Calculated properties

Ga$_{3}$AlN$_{3}$As [#156] was studied in optB88-vdW, where its DOS within ~0.2 eV of E$_{F}$ equals 0.140 states/eV per atom.
Within LDA, ZrTaC [R3m] (on the lattice of TiTaC) is found to have a DOS within ~0.2 eV of E$_{F}$ of 0.587 states/eV per atom and an average Fermi velocity of 4.370 10⁵ m/s.
Within r2SCAN, MgIrGa [I4mm] (+2% biaxial strain in the (001) plane, other dimensions held) is found to have a DOS within ~0.2 eV of E$_{F}$ of 0.434 states/eV per atom, an average Fermi velocity of 3.430 10⁵ m/s, an energy difference ΔE with respect to the unstrained lattice of 12.04 meV per atom and an average of the two in-plane principal stresses (tension taken as positive) of 5.923 GPa.
Within PBEsol, Ga$_{5}$N$_{2}$P$_{2}$As [#160] is found to have a DOS within ~0.2 eV of E$_{F}$ of 0.058 states/eV per atom.
Within PBEsol, MoVFeAl [#99] is found to have a DOS within ~0.2 eV of E$_{F}$ of 0.748 states/eV per atom, an average Fermi velocity of 2.084 10⁵ m/s, a spin polarization ratio near the Fermi energy of -0.69 % and a maximum atom-resolved spin moment of 1.436 Bohr magnetons.
ScTi$_{3}$N$_{4}$ [#221] (keeping the ScHf$_{3}$N$_{4}$ lattice) was studied in r2SCAN, where its DOS within ~0.2 eV of E$_{F}$ equals 0.503 states/eV per atom.
Within r²SCAN+rVV10, LaNi$_{3}$Zn$_{2}$ [#65] is found to have a DOS within ~0.2 eV of E$_{F}$ of 0.603 states/eV per atom.
CdPtSn$_{2}$O$_{6}$ [#65] (at 1.5 GPa) was studied in rev-vdW-DF2, where its DOS within ~0.2 eV of E$_{F}$ equals 0.079 states/eV per atom.
La$_{2}$Ru$_{2}$Zn [#71] was studied in r²SCAN-L, where its DOS within ~0.2 eV of E$_{F}$ equals 0.628 states/eV per atom.
LaLuP$_{2}$ [#123] was studied in mBEEF, where its DOS within ~0.2 eV of E$_{F}$ equals 0.032 states/eV per atom.
Within GAM, PtPd$_{2}$NiGe$_{2}$ [#115] is found to have a DOS within ~0.2 eV of E$_{F}$ of 0.201 states/eV per atom.
Ca3PN3 [P4/mmm] was studied in HSEsol, where its DOS within ~0.2 eV of E$_{F}$ equals 0.236 states/eV per atom, its modulus of rigidity (Hill average) equals 61.71 GPa, its Young's modulus (Voigt–Reuss–Hill average) equals 147.9 GPa, its C$_{11}$ equals 139.0 GPa, its C$_{12}$ equals 38.88 GPa and its C$_{13}$ equals 49.83 GPa.